First-principles data

[our DFT code (r2SCAN)] 4H polytype of SiC containing 10^20 Al dopant atoms/cm³ after growth at 1500 °C with anion share 1: log₁₀ of the free-hole density n_h in cm⁻³ = 19.40, acceptor ionization energy E_A = 0.160 eV, log10 of the compensating charge density in cm⁻³ = 14.92, chemical potential excess over saturation = 0.0524 eV
[our DFT code (r2SCAN)] SnSe, doped with 10^18.68 cm⁻³ Li, grown at 340 °C with anion share 1: log₁₀ of the free-hole density n_h in cm⁻³ = 19.54, chemical potential excess over saturation = -0.148 eV
[VASP (PBEsol with hybrid band edges)] SnS, doped with 10^19.2 cm⁻³ Na, grown at 700 °C with anion share 0.9: log₁₀ of the free-hole density n_h in cm⁻³ = 19.81, acceptor ionization energy E_A = 0.00140 eV, log10 of the compensating charge density in cm⁻³ = 14.86, log₁₀ solid solubility (cm⁻³) = 20.53, chemical potential excess over saturation = -0.468 eV
[VASP (PBEsol with hybrid band edges)] AlAs–40% GaAs solid solution with 10^19.55 cm⁻³ Be doping, grown at 900 °C (anion share 0.7): log₁₀ of the free-hole density n_h in cm⁻³ = 19.40, chemical potential excess over saturation = -0.121 eV
[HSE (33% exact exchange) defect energies in mass action] Zn-doped GaSb (10^19.82 cm⁻³) grown at 450 °C with an anion share of 0.5: log₁₀ of the free-hole density n_h in cm⁻³ = 19.82, log10 of the compensating charge density in cm⁻³ = 13.13, chemical potential excess over saturation = -0.230 eV
[HSE06 defect energies with mass action] Nb-doped WSe2 (10^20.55 cm⁻³) grown at 900 °C with an anion share of 0.5: log₁₀ of the free-hole density n_h in cm⁻³ = 20.55, log₁₀ solid solubility (cm⁻³) = 20.89, chemical potential excess over saturation = -0.198 eV
[VASP (PBEsol with hybrid band edges)] Tl-doped SnO (10^19.7 cm⁻³) grown at 250 °C with an anion share of 1: log₁₀ of the free-hole density n_h in cm⁻³ = 19.61, log10 of the compensating charge density in cm⁻³ = 14.34
[VASP (PBEsol with hybrid band edges)] CuAlS2 with a CuGaS2 content of 3% and beryllium doping of 10^19.6 cm⁻³, for a growth temperature of 950 °C, an anion share of 1 and a copper share of 1: log₁₀ of the free-hole density n_h in cm⁻³ = 14.55, log10 of the compensating charge density in cm⁻³ = 19.44, chemical potential excess over saturation = -0.190 eV
[our DFT code (r2SCAN)] beryllium-doped GaP containing 38 mol% GaAs, with a dopant concentration of 10^19.3 cm⁻³, after growth in 10^−1 bar of hydrogen at 720 °C and anion share 0.5 followed by annealing at 550 °C: log₁₀ of the free-hole density n_h in cm⁻³ = 19.30, acceptor ionization energy E_A = 0.0320 eV, chemical potential excess over saturation = -0.342 eV
[VASP (PBEsol with hybrid band edges)] Na-doped CuBr (10^16.5 cm⁻³) grown at 120 °C with an anion share of 1: log₁₀ of the free-hole density n_h in cm⁻³ = 15.30, acceptor ionization energy E_A = 0.238 eV, log10 of the compensating charge density in cm⁻³ = 18.64, log₁₀ solid solubility (cm⁻³) = 16.93, chemical potential excess over saturation = -0.0334 eV
[our DFT code (r2SCAN)] GaAs doped to 10^18.45 cm⁻³ with zinc, grown at 600 °C in 10^−1 bar of hydrogen with the anion chemical potential a fraction 0.6 of the way from the anion-poor to the anion-rich limit, and subsequently annealed at 550 °C: log₁₀ of the free-hole density n_h in cm⁻³ = 18.45, chemical potential excess over saturation = -0.757 eV
[HSE06 defect energies in mass action] Cd-doped GaSe (10^16.2 cm⁻³) grown at 750 °C with an anion share of 0.9: log₁₀ of the free-hole density n_h in cm⁻³ = 15.32, chemical potential excess over saturation = -0.252 eV
[our DFT code (r2SCAN)] Si-doped AlSb (10^18.65 cm⁻³) grown at 900 °C with an anion share of 0.5: log₁₀ of the free-hole density n_h in cm⁻³ = 18.65, acceptor ionization energy E_A = 0.0297 eV, chemical potential excess over saturation = -0.302 eV
[our DFT code (r2SCAN)] AlSb–15% AlAs solid solution with 10^18.5 cm⁻³ Mg doping, grown at 900 °C (anion share 0.7): log₁₀ of the free-hole density n_h in cm⁻³ = 18.42, acceptor ionization energy E_A = 0.0353 eV, chemical potential excess over saturation = -0.644 eV
[VASP (PBEsol)] SnO doped to 10^19.9 cm⁻³ with sodium, grown at 700 °C in 10^−2.5 bar of hydrogen with the anion chemical potential a fraction 1 of the way from the anion-poor to the anion-rich limit, and subsequently annealed at 275 °C (remark: hydrogen from H2 or its compound with the anion, whichever gives it the lower chemical potential): log₁₀ of the free-hole density n_h in cm⁻³ = 19.95, acceptor ionization energy E_A = 0.0606 eV, log10 of the compensating charge density in cm⁻³ = 15.63, chemical potential excess over saturation = 0.0941 eV
[HSE06 defect energies with mass action] WS2–17% WSe2 solid solution with 10^20.58 cm⁻³ Nb doping, grown at 1100 °C (anion share 0.9): log₁₀ of the free-hole density n_h in cm⁻³ = 20.58, chemical potential excess over saturation = -0.0626 eV
[our DFT code (r2SCAN)] 10^20.4 cm⁻³ Ga-doped germanium grown at a temperature of 650 °C: log₁₀ of the free-hole density n_h in cm⁻³ = 20.40, log₁₀ solid solubility (cm⁻³) = 20.78
[HSE06 defect energies in mass action] 4H polytype of SiC containing 10^17.4 Ga dopant atoms/cm³ after growth at 1400 °C with anion share 1: log₁₀ of the free-hole density n_h in cm⁻³ = 15.86, chemical potential excess over saturation = -0.391 eV
[VASP (PBEsol with hybrid band edges)] beryllium-doped BAs containing 50 mol% BP, with a dopant concentration of 10^19.2 cm⁻³, after growth in 10^−2 bar of hydrogen at 900 °C and anion share 0.5 followed by annealing at 900 °C: log₁₀ of the free-hole density n_h in cm⁻³ = 19.20, acceptor ionization energy E_A = 0.0633 eV, log₁₀ solid solubility (cm⁻³) = 18.79, chemical potential excess over saturation = 0.204 eV
[VASP (PBEsol with hybrid band edges)] MgTe doped to 10^19.4 cm⁻³ with sodium and grown at 300 °C in 10^0 bar of hydrogen with the anion chemical potential a fraction 0.31 of the way from the anion-poor to the anion-rich limit (remark: an upper limit): log₁₀ of the free-hole density n_h in cm⁻³ = 0.0000
[VASP (PBEsol)] Na-doped ZnTe (10^16.65 cm⁻³) grown at 800 °C with an anion share of 0.2: log₁₀ of the free-hole density n_h in cm⁻³ = 17.85, acceptor ionization energy E_A = 0.0447 eV, log10 of the compensating charge density in cm⁻³ = 15.48, chemical potential excess over saturation = -0.391 eV
[VASP (PBEsol with hybrid band edges)] Mg-doped GaAs (10^18.33 cm⁻³) grown at 900 °C with an anion share of 0.42: log₁₀ of the free-hole density n_h in cm⁻³ = 18.33, log10 of the compensating charge density in cm⁻³ = 14.94, chemical potential excess over saturation = -0.267 eV
[VASP (PBEsol with hybrid band edges)] AlSb, doped with 10^17.5 cm⁻³ Zn, grown at 700 °C with anion share 0.66 and 10^−1 bar of hydrogen, annealed at 400 °C: log₁₀ of the free-hole density n_h in cm⁻³ = 17.43, log10 of the compensating charge density in cm⁻³ = 15.12, chemical potential excess over saturation = -0.844 eV
[our DFT code (r2SCAN)] WS2 doped to 10^20.65 cm⁻³ with niobium, grown at 950 °C in 10^−3.5 bar of hydrogen with the anion chemical potential a fraction 0.6 of the way from the anion-poor to the anion-rich limit, and subsequently annealed at 600 °C (remark: hydrogen from H2 or its compound with the anion, whichever gives it the lower chemical potential): log₁₀ of the free-hole density n_h in cm⁻³ = 20.65, acceptor ionization energy E_A = 0.110 eV, log₁₀ solid solubility (cm⁻³) = 20.65, chemical potential excess over saturation = -0.00100 eV